Simulation summary

ZnCoC4N4Se4 (I-4) by PBEsol -> hole eff. mass (directional harmonic avg.) 1.532 m_e, largest atomic spin magnetic moment 2.254 μ_B
ZnTe (P6422), -3.6% biaxial strain in the (11-20) plane, other dimensions held by r²SCAN -> hole eff. mass (directional harmonic avg.) 0.222 m_e, strain energy 31.63 meV atom⁻¹, mean biaxial stress (tension positive) -5.749 GPa; vs experimental value: unstrained ZnTe (zincblende, F-43m): hole mass = 0.65 m_e (300 K)
ordered SnSe0.5Te0.5, 2D form by r²SCAN -> hole eff. mass (directional harmonic avg.) 0.089 m_e
C10H10F6IN2P (C2/m) by rVV10 (remark: doubtful) -> hole eff. mass (directional harmonic avg.) 1.609 m_e
CSe2 (P42/mnm), 1 GPa by LDA (remark: doubtful) -> hole eff. mass (directional harmonic avg.) 0.640 m_e
MgZn5S6 (C222), -3% uniaxial deformation along [001] by mTASK -> hole eff. mass (directional harmonic avg.) 0.551 m_e, median energy of optical excitations 8.572 eV
Al7PAs6 (R3m), +2% (0001) biaxial strain by PBEsol -> hole eff. mass (directional harmonic avg.) 0.244 m_e, strain energy 8.696 meV atom⁻¹, mean biaxial stress (tension positive) 3.045 GPa
Rb2GeClBr5 (I4mm), +1.6% biaxial strain in the (001) plane by PBEsol (remark: doubtful) -> hole eff. mass (directional harmonic avg.) 1.076 m_e